α-cristobalite SiO₂(101) surface, reconstructed and NH₂-decorated, after 0.6 HF/nm² have adsorbed, removal of one surface atom as H2O(g), in-plane supercell area: 1.63 nm2 by RPBE//r2SCAN+rVV10 (remark: not checked against measurements; an upper bound; the surface is metastable, as it has a lower form) -> removal energy at the easiest site found, with any ligands taken from the surface 3.60 eV
clean In₀.₅Ga₀.₅As(110) surface after uptake of 16.5 Cl atoms/nm², removal of one surface atom as InCl3(g), in-plane supercell area: 1.46 nm2 by HSE06//r2SCAN+rVV10 (remark: not checked against measurements; a rebuilt layer, which a real surface needn't reach; an upper bound; the alloy is an ordered stand-in) -> removal energy at the easiest site found, with any ligands taken from the surface 0.93 eV
Ir(111) precovered with 0.25 ML O at fcc hollow sites in a (2×2) arrangement, plus 11.8 adsorbed F per nm², removal of one surface atom as IrF4(g), in-plane supercell area: 1.02 nm2 by r2SCAN+rVV10 (remark: not checked against measurements; a rebuilt layer, which a real surface needn't reach; an upper bound; r2SCAN+rVV10's magnetism here may be an artefact) -> removal energy at the easiest site found, with any ligands taken from the surface 2.15 eV
initially bare Si(111), with adatoms and rest atoms (2×2), after adsorbing 7.8 I per nm², removal of one surface atom as SiI2(g), 1.53 nm² cell by HSE06//r2SCAN+rVV10 (remark: not checked against measurements; a rebuilt layer, which a real surface needn't reach; an upper bound) -> removal energy at the easiest site found, with any ligands taken from the surface 1.57 eV
initially bare Nb(110), after adsorbing 4.3 N per nm², removal of one surface atom as Nb(g), 0.92 nm² cell by rev-vdW-DF2//r2SCAN+rVV10 (remark: not checked against measurements; an upper bound) -> removal energy at the easiest site found, with any ligands taken from the surface 8.53 eV
I adsorbed on clean Au(100), coverage 3.0 nm⁻², removal of one surface atom as Au(g), in-plane supercell area: 1.34 nm2 by RPBE//r2SCAN+rVV10 (remark: not checked against measurements; an upper bound) -> removal energy at the easiest site found, with any ligands taken from the surface 2.34 eV
Cl/Ge(100), coverage 7.8 Cl nm⁻², adsorbed on the clean p(2×2) buckled-dimer reconstruction, removal of one surface atom as GeCl2(g), in-plane supercell area: 1.28 nm2 by RPBE//r2SCAN+rVV10 (remark: not checked against measurements; a rebuilt layer, which a real surface needn't reach; an upper bound) -> removal energy at the easiest site found, with any ligands taken from the surface -0.15 eV
initially bare Si0.5Ge0.5(100), with buckled dimers (p(2×2)), after adsorbing 3.3 H per nm², removal of one surface atom as SiH4(g), 1.23 nm² cell by RPBE//r2SCAN+rVV10 (remark: not checked against measurements; an upper bound; one random arrangement of the alloy) -> removal energy at the easiest site found, with any ligands taken from the surface 3.31 eV
GaN(10-10) with one NH₂ on each top Ga and one H on each top N, after adsorption of 8.1 HF per nm², removal of one surface atom as NH3(g), in-plane supercell area: 0.99 nm2 by HSE06//r2SCAN+rVV10 (remark: not checked against measurements; an upper bound) -> removal energy at the easiest site found, with any ligands taken from the surface 0.41 eV
initially bare cubic TaN(100), after replacing 10.4 N per nm² by 2 O each, removal of one surface atom as NO(g), in-plane supercell area: 0.77 nm2 by r2SCAN+rVV10 (remark: not checked against measurements; a rebuilt layer, which a real surface needn't reach; an upper bound; r2SCAN+rVV10's magnetism here may be an artefact; the slab may be too thin; the starting surface has a lower form) -> removal energy at the easiest site found, with any ligands taken from the surface 9.29 eV
(11-20) face of 4H-SiC, initially bare, after uptake of 22.4 H per square nanometre, removal of one surface atom as SiH3(g), in-plane supercell area: 1.07 nm2 by HSE06//r2SCAN+rVV10 (remark: not checked against measurements; a rebuilt layer, which a real surface needn't reach; an upper bound) -> removal energy at the easiest site found, with any ligands taken from the surface 3.26 eV
initially bare W(110), after adsorbing 7.1 Br per nm², removal of one surface atom as W(g), 0.85 nm² cell by r2SCAN+rVV10 (remark: not checked against measurements; an upper bound) -> removal energy at the easiest site found, with any ligands taken from the surface 9.30 eV
rearranged form of fluorinated α-Al2O3(1-102), with terminal F and bridging F, after adsorbing 1.6 HF per nm², removal of one surface atom as AlF3(g), in-plane supercell area: 1.22 nm2 by r2SCAN+rVV10 (remark: not checked against measurements; a rebuilt layer, which a real surface needn't reach; an upper bound) -> removal energy at the easiest site found, with any ligands taken from the surface 3.15 eV
hydroxylated m-ZrO₂(001) (7.5 bridging OH/nm²) after adsorption of 0.9 HCl/nm², removal of one surface atom as H2O(g), in-plane supercell area: 1.07 nm2 by RPBE//r2SCAN+rVV10 (remark: not checked against measurements; an upper bound) -> removal energy at the easiest site found, with any ligands taken from the surface 0.76 eV
Br adsorbed on clean Rh(111), coverage 16.1 nm⁻², removal of one surface atom as RhBr3(g), in-plane supercell area: 0.75 nm2 by r2SCAN+rVV10 (remark: not checked against measurements; a rebuilt layer, which a real surface needn't reach; an upper bound; r2SCAN+rVV10's magnetism here may be an artefact) -> removal energy at the easiest site found, with any ligands taken from the surface 2.93 eV
rearranged surface-fluorinated m-HfO₂(-111) slab bearing F, with HF adsorbed at an areal density of 6.1 nm⁻², removal of one surface atom as H2O(g), in-plane supercell area: 1.31 nm2 by HSE06//r2SCAN+rVV10 (remark: not checked against measurements; a rebuilt layer, which a real surface needn't reach; an upper bound) -> removal energy at the easiest site found, with any ligands taken from the surface 1.02 eV
initially clean bixbyite Y₂O₃(111) after adsorption of 9.3 HCl/nm², removal of one surface atom as YCl3(g), in-plane supercell area: 1.94 nm2 by rev-vdW-DF2//r2SCAN+rVV10 (remark: not checked against measurements; a rebuilt layer, which a real surface needn't reach; an upper bound) -> removal energy at the easiest site found, with any ligands taken from the surface 2.88 eV
initially bare SrO-terminated tetragonal SrTiO₃(001) surface with 2 F in place of each of 7.4 O per nm², removal of one surface atom as TiF4(g), in-plane supercell area: 1.21 nm2 by rev-vdW-DF2//r2SCAN+rVV10 (remark: not checked against measurements; a rebuilt layer, which a real surface needn't reach; an upper bound) -> removal energy at the easiest site found, with any ligands taken from the surface 4.92 eV
AlN(10-10) with one OH on each top Al and one H on each top N, after adsorption of 6.5 HCl per nm², removal of one surface atom as AlCl3(g), in-plane supercell area: 0.93 nm2 by HSE06//r2SCAN+rVV10 (remark: not checked against measurements; a rebuilt layer, which a real surface needn't reach; an upper bound; the starting surface has a lower form) -> removal energy at the easiest site found, with any ligands taken from the surface 2.89 eV
reconstructed clean C54-TiSi₂(001) after adsorption of 7.7 O per nm², removal of one surface atom as Ti(g), in-plane supercell area: 1.57 nm2 by RPBE//r2SCAN+rVV10 (remark: not checked against measurements; a rebuilt layer, which a real surface needn't reach; an upper bound) -> removal energy at the easiest site found, with any ligands taken from the surface 6.33 eV
clean GaAs(110) surface after uptake of 17.7 F atoms/nm², removal of one surface atom as GaF3(g), in-plane supercell area: 1.35 nm2 by HSE06//r2SCAN+rVV10 (remark: not checked against measurements; a rebuilt layer, which a real surface needn't reach; an upper bound) -> removal energy at the easiest site found, with any ligands taken from the surface 2.51 eV
fluorinated anatase TiO2(101), with 5.2 terminal F and 5.2 bridging F per nm², after adsorbing 1.7 HF per nm², removal of one surface atom as H2O(g), in-plane supercell area: 1.16 nm2 by r2SCAN+rVV10 (remark: not checked against measurements; a rebuilt layer, which a real surface needn't reach; an upper bound) -> removal energy at the easiest site found, with any ligands taken from the surface 0.90 eV
clean InP(110) surface after uptake of 10.9 H atoms/nm², removal of one surface atom as PH3(g), in-plane supercell area: 1.47 nm2 by r2SCAN+rVV10 (remark: not checked against measurements; a rebuilt layer, which a real surface needn't reach; an upper bound) -> removal energy at the easiest site found, with any ligands taken from the surface 0.73 eV
previously adsorbate-free (110) face of rutile-structure SnO₂ loaded with 4.7 HF per square nanometer, removal of one surface atom as SnF4(g), in-plane supercell area: 1.29 nm2 by RPBE//r2SCAN+rVV10 (remark: not checked against measurements; an upper bound; sensitive to the slab's thickness) -> removal energy at the easiest site found, with any ligands taken from the surface 4.58 eV
initially bare ZrN(100) after substitution of 2.4 N per nm², each by 2 O, removal of one surface atom as ZrO2(g), in-plane supercell area: 0.84 nm2 by r2SCAN+rVV10 (remark: not checked against measurements; a rebuilt layer, which a real surface needn't reach; an upper bound) -> removal energy at the easiest site found, with any ligands taken from the surface 7.06 eV
Br adsorbed on clean Al(100), coverage 6.3 nm⁻², removal of one surface atom as AlBr3(g), in-plane supercell area: 1.27 nm2 by r2SCAN+rVV10 (remark: not checked against measurements; a rebuilt layer, which a real surface needn't reach; an upper bound) -> removal energy at the easiest site found, with any ligands taken from the surface 1.79 eV